First-principles data

1. tin on the gallium site with added hydrogen near the interface of a-Al2O3 on a-InGa3Zn2O8, 2.2 Å from interface 1 on the amorphous InGa3Zn2O8 side: hybrid DFT (HSE06) (remark: one site in one model; not checked against measurements) Eb(H) at EF = EV of a-InGa3Zn2O8 (vs. free H atom, Eb > 0 means bound) 5.34 eV, binding energy Eb referenced to an isolated H atom, positive for a bound state, for the Fermi level at the middle of the amorphous InGa3Zn2O8 band gap 3.91 eV, detachment energy of hydrogen as a free atom when the Fermi level lies at the conduction band edge of amorphous InGa3Zn2O8 2.48 eV